DFT results

Crystal	Space group	Case	Method	Remark	Equilibrium activation energy of diffusion by V vacancies, from its most stable site (V-rich) [eV]	Equilibrium activation energy of diffusion by V vacancies, from its most stable site (N-rich) [eV]
V2N	P-31m	dissolved Mo, rich limits set by the pure elements or spontaneous vacancies, ignoring other compounds	optB86b-vdW on r2SCAN geometries	the same calculation in r2SCAN missed its lab check; this route is in doubt	5.27	3.62